DFT results

When MoOI3(ads) → MoOI2(ads) + I(ads) on the Mo(110) surface is calculated with RPBE//rev-vdW-DF2 (remark: the barrier may be too low, as DFT didn't follow the whole path), the energy barrier for the surface reaction from the adsorbed initial state is 0.15 eV.
When H2O(a) → OH(a) + H(a) on the Ru(0001) surface with a preadsorbed oxygen density of 7.9 atoms/nm² (simulation cell of 1.02 nm² in the surface plane) is calculated with optB88-vdW//rev-vdW-DF2 (remark: the same calculation in rev-vdW-DF2 missed its lab check on clean surfaces' barriers), the energy barrier for the surface reaction from the adsorbed initial state is 1.16 eV, the reverse activation barrier from the separately adsorbed products is 0.55 eV, the E_TS − E(gas-phase reactant) is 0.39 eV and the ΔE_a,app (covered − clean), with gas-phase reference states is 0.16 eV.